{"formula": "amorphous HfO₂ bearing 6.7 fluorine atoms per square nanometer", "case": "reaction Ru(tmm)(CO)3 → Ru(tmm)(CO)2* + CO (Ru(tmm)(CO)3 = tricarbonyl(trimethylenemethane)ruthenium) at a full inhibitor layer of aniline (bound by aniline → aniline*; 3.3 per nm²), less one molecule per cell,, 1.19 nm² cell, gas at 10 Pa", "xc": "transition-state theory on HSE06-D3(BJ)//r2SCAN+rVV10", "remark": "not checked against measurements; one patch of a glass that a learned potential made; the slab has a lower form; with estimated vibrations", "Arrhenius activation energy referenced to the adsorbed state at 250 °C [eV]": 1.94, "log10 of the surface reaction rate constant relative to the adsorbed state, k in s⁻¹, T = 250 °C": -6.0, "log10 of the rate constant of the reverse reaction in s⁻¹ at 250 °C": 8.9, "log10 of the reaction probability at 250 °C": -17.0}
{"formula": "a-SiO₂ (4.1 OH/nm²)", "case": "reaction [C6H5O]* + MoCl5 → Cl* + [C6H5O]MoCl4 at a full inhibitor layer of phenol (bound by phenol + OH* → C6H5O* + H2O; 4.1 per nm²), 1.45 nm² cell, gas at 10 Pa", "xc": "transition-state theory on r2SCAN+rVV10", "remark": "not checked against measurements; one patch of a glass that a learned potential made; the slab has a lower form; with estimated vibrations", "Arrhenius activation energy referenced to the adsorbed state at 400 °C [eV]": 2.64, "lg(A/s⁻¹) for the forward reaction of the adsorbed reactant, T = 400 °C": 12.2, "log10 of the surface reaction rate constant relative to the adsorbed state, k in s⁻¹, T = 400 °C": -7.6, "log10 of the rate constant of the reverse reaction in s⁻¹ at 400 °C": -0.6, "log10 of the reaction probability at 400 °C": -20.0}
{"formula": "Ru(0001) with a (2×2) overlayer of 0.25 ML O in hcp hollow sites", "case": "reaction MoCl5 → MoCl4* + Cl* at a full inhibitor layer of (dimethylamino)trimethylsilane (bound by SiMe3(NMe2) → SiC3H9* + C2H6N*; 1.1 per nm²), 1.76 nm² cell, gas at 10 Pa", "xc": "transition-state theory on rev-vdW-DF2//r2SCAN+rVV10", "remark": "not checked against measurements; the inhibitors move aside, over an unknown barrier; with estimated vibrations", "Arrhenius activation energy referenced to the adsorbed state at 400 °C [eV]": 0.45, "log10 of the surface reaction rate constant relative to the adsorbed state, k in s⁻¹, T = 400 °C": 9.9, "log10 of the rate constant of the reverse reaction in s⁻¹ at 400 °C": 6.7, "log10 of the forward turnover frequency in s⁻¹ at 400 °C, neglecting the reverse reaction": 4.1}
{"formula": "bare (100) face of TiN", "case": "reaction MoO2(acac)2 → C10H13MoO6* + H* (by C-H scission, on the surface's metal atoms; MoO2(acac)2 = bis(acetylacetonato)dioxomolybdenum), 1.78 nm² cell, gas at 10 Pa", "xc": "transition-state theory on optB88-vdW//r2SCAN+rVV10", "remark": "r2SCAN+rVV10 missed its lab check on sticking probabilities; crowded by its periodic images; the adsorbed molecule has a nearly broken bond; with estimated vibrations", "Arrhenius activation energy referenced to the adsorbed state at 250 °C [eV]": 1.06, "log10 of the surface reaction rate constant relative to the adsorbed state, k in s⁻¹, T = 250 °C": 2.1}
{"formula": "(2×1)-O/W(110) with 1/2 ML of O at 3-fold sites", "case": "reaction Hf(NMe2)4 → C8H23HfN4* + H* (by C-H scission, on the surface's metal atoms; Hf(NMe2)4 = tetrakis(dimethylamido)hafnium) at a full inhibitor layer of butanethiol (bound by BuSH → C4H9S* + ½ H2; 5.3 per nm²), less one molecule per cell,, 1.70 nm² cell, gas at 10 Pa", "xc": "transition-state theory on r2SCAN+rVV10", "remark": "not checked against measurements; the reference layer relaxed to a lower form; with estimated vibrations", "Arrhenius activation energy referenced to the adsorbed state at 250 °C [eV]": 1.94, "lg(A/s⁻¹) for the forward reaction of the adsorbed reactant, T = 250 °C": 8.1, "log10 of the surface reaction rate constant relative to the adsorbed state, k in s⁻¹, T = 250 °C": -10.5, "log10 of the reaction probability at 250 °C": -24.4}
{"formula": "bare Cu(111)", "case": "reaction CCTBA → Co2(CO)5(C6H10)* + CO* (CCTBA = dicobalt hexacarbonyl tert-butylacetylene) at a full inhibitor layer of aniline (bound by aniline → C6H6N* + ½ H2; 5.4 per nm²), 1.48 nm² cell, gas at 10 Pa", "xc": "transition-state theory on r2SCAN+rVV10", "remark": "not checked against measurements; a structure isn't fully relaxed; a surface atom is drawn up, over an unknown barrier; from a constrained structure, not a true saddle; its electronic state is in doubt; with estimated vibrations", "Arrhenius activation energy referenced to the adsorbed state at 250 °C [eV]": 2.06, "lg(A/s⁻¹) for the forward reaction of the adsorbed reactant, T = 250 °C": 14.6, "log10 of the surface reaction rate constant relative to the adsorbed state, k in s⁻¹, T = 250 °C": -5.3, "log10 of the forward turnover frequency in s⁻¹ at 250 °C, neglecting the reverse reaction": -14.7}